Formula, Case, Functional, Remark, Isotropic ¹⁷O hyperfine coupling [MHz], Principal ¹⁷O hyperfine value (smallest in size) [MHz], Principal ¹⁷O hyperfine value (middle in size) [MHz], Principal ¹⁷O hyperfine value (largest in size) [MHz]
reduced-density amorphous InGaZnO₄ (ρ = 4.75 g cm⁻³), "O atom (neighbours Ga at 1.85 Å (which has 4 O), In at 2.20 Å (4 O), In at 2.22 Å (5 O), In at 2.32 Å (4 O); 2.76 Å from the defect) at an O vacancy holding one H (charge 0; as H on metal; the missing O was bonded to 1 In, 1 Ga and 1 Zn; nearest metals In at 1.7 Å, Zn at 2.2 Å, Zn at 3.2 Å, In at 3.4 Å and Ga at 3.4 Å)", HSE06 on r²SCAN geometries, not checked against measurements; a learned potential made the glass; this form is never the stable one in HSE06, -54.6, -45.7, -46.1, -72.1